DFT results

Formula; Space group; System; Method; Work function φ [eV]
SrIn2P2 (11-20); P63/mmc; 6.2 Å film; PBE; 3.96